Simulation summary

Within optB88-vdW on rev-vdW-DF2 geometries, an ordered monolayer of the carboxylic acid C13H26O2 (R-COOH → RCOO* + H*, R = dodecyl, H* on a surface anion) on clean rutile TiO2(110) slab (surface density 2.61 molecules per nm², 1 in each cell) (remark: this kind of calculation missed its lab check; sensitive to the slab's thickness; such changes were mostly too negative) is found to have a Φ_coated − Φ_uncoated (step in E_vac at zero band bending) of -1.46 eV.

A defect pair of antisite B on the N sublattice and antisite N on the B sublattice in h-BN (at the measured lattice, charge +1, spin 1/2, about Cs symmetry, nucleus: N with 1 N at 1.34 Å and 2 B at 1.45 to 1.54 Å, with the most spin) was studied in PBEsol on HSE06 geometries, where its ¹⁴N isotropic hyperfine coupling constant equals 5.69 MHz, its ¹⁴N anisotropic hyperfine constant b (A∥ = a + 2b) equals 14.4 MHz and its spin density integrated over the atom's Voronoi cell equals 0.263 electrons.

The band of the bend of OH bonded to Si (mixed with the Si-O stretch of OH bonded to Si; motion of the slab's own bonds; the higher in wavenumber of 2 such; 2 modes per cell) at the reacting site before the step O-SiMe3* + HfCl4 → O-HfCl3* + SiMe3Cl (earlier: SiMe3(NMe2) binds at O-H and loses NMe2 as HNMe2) on α-cristobalite SiO2(101) with 4.9 single silanols per nm² (1.6 nm² cell) was studied in r2SCAN+rVV10 (remark: not checked against measurements), where its out-of-plane IR intensity per cell equals 0.5 km/mol.

the reaction Si2Cl6* → SiCl2SiCl3* + Cl* on Si-terminated IrSi(011) (axes b < a < c) precovered with 7.6 Si per nm² (1.57 nm² cell) was studied in harmonic transition-state theory on optB88-vdW//rev-vdW-DF2 (remark: the same calculation in rev-vdW-DF2 missed its lab check on clean surfaces' barriers; may be too fast, as any rise to the separated fragments isn't counted), where its log10 k_fwd (s⁻¹) at 200 °C equals 10.0, its log10 k_fwd (s⁻¹) at 300 °C equals 10.3, its log10 k_fwd (s⁻¹) at 400 °C equals 10.6 and its reactive sticking coefficient at 300 °C (log10) equals -0.8.

A defect pair of a Hf-for-Al substitution and a vacant O site in corundum (Al2O3) (charge state -1, total spin 1, approximate point group C1) was studied in DD-PBE0 on HSE06 geometries (remark: the ground state is unsure), where its net spin magnetization summed over all Al sites equals 0.52 electrons, its net spin magnetization summed over all Hf sites equals 0.98 electrons and its net spin magnetization summed over all O sites equals 0.50 electrons.

Within PBE0-D3(BJ)//ωB97X-D3(BJ), the gas-phase addition RuOF4 + N2H4 → Ru(NH2NH)(OH)F4 (remark: not checked against measurements; spin-contaminated) is found to have an activation enthalpy ΔH‡ at 298 K for the singlet pathway from isolated reactants of 3.9 kJ mol⁻¹.

Within r2SCAN with semicore states, an O atom (bonded to 2 In, 1 Ga and 1 Zn at 1.83 to 2.62 Å) in amorphous mixed oxide of indium, gallium and zinc in the atomic proportions 4:1:1 (quenched, defect-free, sample ID 7) (remark: such values missed their lab check; a learned potential made the glass; the sign means little, as η is near 1) is found to have a ¹⁷O quadrupole coupling constant (C_Q) of -3.90 MHz.

Within RPBE ΔSCF on r2SCAN+rVV10 geometries, an O atom (bonded to C and Ru) of intact adsorbed Ru(acac)3 on bare Mo(110) (coverage 0.65 per nm²) (remark: not checked against measurements; partly dissociated, with a bond stretched by over 18%; at best metastable, as a reacted form is lower; a charge-transfer final state, so the main line may lie higher) is found to have a work-function-corrected O 1s binding energy shift vs. O with 2 bonded H neighbours in H2O vapour (Φ of the adsorbate-free surface added) of -4.06 eV.

A W-for-Bi substitution in rhombohedral Bi2Te3 was studied in HSE06 (remark: spin-orbit coupling matters here, and is left out; less sure for a partly filled d or f shell; this method missed its lab check), where its trap level E_t − E_v (+1/0) equals 0.17 eV and its trap depth E_c − E_t (+1/0) equals 0.69 eV.

A defect pair of antisite C on the Si sublattice and a Mg-for-Si substitution in 4H-SiC (#186) (4H polytype, charge -1, spin 1/2, on the quasi-cubic site of Si and the quasi-cubic site of Si, about C1 symmetry, nucleus: C with 3 Si at 1.82 to 1.83 Å and 1 Mg at 2.08 Å, 3.42 Å from the atom with the most spin) was studied in HSE06, where its spin density integrated over the atom's Voronoi cell equals 0.026 electrons, its net s-electron spin within the atom's projector augmented-wave sphere equals 0.001 electrons and its p-projected spin magnetization within the atom's PAW sphere equals 0.015 electrons.

a vacuum-separated Hf0.5Zr0.5O2 (001) slab containing 6 cation layers and constructed from the monoclinic structure (space group P21/c) (Hf and Zr on alternating planes, 2×1 lateral cell, bare faces, 2 Y_Hf + 1 V_O in each 53 Å² cell, dopants in the outermost cation plane of the face that had the lower vacuum level prior to doping) was studied in r2SCAN+rVV10 (remark: not checked against measurements), where its average effective coordination number of Y equals 4.65, its average Y–ligand distance in the first coordination shell equals 2.211 Å, its mean Y Bader charge equals 2.20 e, its shortest Y–Y distance equals 4.10 Å, its minimum distance between Y and the oxygen vacancy equals 2.25 Å and its mean Δ(bond vector) far from dopants equals 0.03 Å.

SiH2(NHtBu)2 adsorbed on bare GaN(10-10) (coverage 0.55 per nm², intact) was studied in ωB97M-V//r2SCAN+rVV10 (remark: not checked against measurements; partly dissociated, with a bond stretched by over 18%), where its adsorption energy, negative when adsorption is favourable equals -4.00 eV.

Within HSE06 on r2SCAN geometries, a Zn atom (bonded to 4 O; 2.35 Å from the defect) at interstitial H (charge -1; as a hydroxyl; nearest metals Zn at 2.3 Å, Zn at 2.4 Å, Zn at 2.4 Å, In at 2.7 Å and Zn at 2.8 Å) in amorphous oxide of In and Zn in the atomic ratio 1:3 (remark: such values missed their lab check; a learned potential made the glass; it may ionize in a larger cell; metals trap two of the electrons, and in HSE06 such forms are almost never as stable as charge +1; includes a lasting rearrangement of the glass) is found to have a ⁶⁷Zn quadrupole coupling constant (C_Q) of 18.7 MHz.

Within r2SCAN, a Zn atom (bonded to 4 O; 2.86 Å from the defect) at an O vacancy (charge +2; the missing O was bonded to 3 In; nearest metals In at 2.3 Å, In at 2.7 Å, In at 2.8 Å, Zn at 2.9 Å and Zn at 3.0 Å) in amorphous oxide of In and Zn in the atomic ratio 2:1 (remark: not checked against measurements; a learned potential made the glass; includes a lasting rearrangement of the glass; without the cell's charged background, about 0.2 eV higher per unit of positive charge; with the core hole its sign may differ) is found to have an initial-state contribution to the Zn 1s binding energy shift from the average over Zn atoms in the defect-free film of 0.09 eV and a Zn 1s binding energy shift without final-state effects, relative to the same atom in the absence of the defect of 0.56 eV.

Within PBEsol ΔSCF on r2SCAN+rVV10 geometries, a Si atom (in C3H9Si; bonded to 3 C, and to O of the surface) of reacted SiMe3F (split into C3H9Si (on O) and F (on Hf)) on hydroxylated (-111) surface of monoclinic HfO2 with 2.3 terminal and 2.3 bridging OH groups per nm² (adsorbed at an areal density of 0.76/nm²) (remark: its lab check passed, but had no case like this; other products may be lower) is found to have a BE(Si 2p3/2) relative to E_vac of the surface prior to adsorption (single-line experimental calibration) of 106.38 eV.

Ta-O bond breaking by OH⁻(aq) in Ta2O5 modeled as a TaO(OH)2-OTaO(OH)2 cluster (2 more waters included explicitly, 1 mol dm⁻³ etchant, proceeds by hydrolysis) was studied in ωB97M-V/C-PCM//B3LYP-D4 (remark: this method missed its lab check; the change with temperature is unreliable; rough, as its top isn't a saddle; the metal has fewer neighbors than in many solids, so may react far more easily than its film; the metal may hold too few waters; ωB97M-V's barriers on metals are below measured ones; forms with a further bridge, which can be much lower, were left out), where its log10 of the per-bond transition state theory rate in s⁻¹ at 80 °C in 1 M etchant equals 3.2.